- trigonal hafnium platinum selenide Hf3PtSe8 in P-3m1, #164, +0.8% equibiaxial strain in (0001): DFT-LDA calculated band gap E_g 0.16 eV
- trigonal IrBaSiO6 in P312, #149, uniaxial strain ∥ [11-20]: +1%: HSE03 (remark: doubtful) calculated band gap E_g 0.70 eV
- tetragonal silver lutetium gallium selenide Ag2LuGaSe4 in I-4, #82: WC calculated band gap E_g 1.06 eV
- tetragonal ordered NbMo2.5W0.5 in I4/mmm, #139: DFT (r2SCAN) calculated band gap E_g 0.00 eV